Computed values

the Mn-Ga compound Mn3Ga4 [R-3m, No. 166] was studied in DFT (r2SCAN), where its magnetization M equals 1.20 μ_B/atom.

Mn at the Ru position (MnRu) in Ru-Fe-Al compound Ru2FeAl [R-3m, No. 166] (1 in 16) was studied in DFT-PBEsol, where its substitution energy equals 0.41 eV.

Within DFT (r2SCAN), a (100) slab of Pt-Zn compound PtZn3 [I4/mmm, No. 139] (7.5 Å film) is found to have a surface energy of 1.48 J/m2.

Within HSE06+D3, a freestanding sheet of CuP2BiSe6 [R-3, No. 148] (1 layer) (remark: doubtful) is found to have an EA of 3.97 eV.

A (100) slab of magnesium manganese germanide MgMnGe [P4/nmm, No. 129] (9.6 Å film) was studied in optB86b-vdW, where its magnetization M equals 0.71 μ_B/atom.

The neutral Ti vacancy (VTi) in titanium nickel silicide TiNi3Si4 [Pm, No. 6] (32-atom cell) was studied in AM05, where its DOS near EF (about ±0.4 eV) equals 0.543 states/eV per atom.

The (11-20) surface of CoPdNi5 [R3m] (6.3 Å film) was studied in PET-OMat-S (machine-learned potential), where its surface energy equals 2.08 J/m2.

Within vdW-DF-cx, the Co-Cu-Au-In compound CoCuAu2In2 [C2/m, No. 12] is found to have a DOS near EF (about ±0.4 eV) of 0.464 states/eV per atom.

B substituting for Al (site 2 of 3) in InAl3P4 [Pm] (1 in 12) was studied in vdW-DF2, where its calculated max. energy gap near EF equals 1.569 eV and its calculated E_gap (HOMO-LUMO) equals 1.569 eV.

The neutral Ti vacancy (VTi) (site 1 of 3) in TiWCN [P3, No. 143] (36-atom cell) was studied in DFT (r2SCAN), where its average nearest-neighbor outward relaxation at the defect site equals 0.053 Å and its largest host-atom relaxation distance equals 0.123 Å.

Within DFT (r2SCAN), Y at the Sr position (YSr) in Sr-Mg-Bi compound SrMg2Bi2 [P-1, No. 2] (1 in 5) is found to have a calculated E_gap (HOMO-LUMO) of 0.000 eV.

Within PET-OMAD-S (machine-learned potential), the cesium rubidium gold antimonide Cs3Rb2AuSb2 [R-3m, No. 166] is found to have a formation energy from the elements of -0.47 eV atom⁻¹.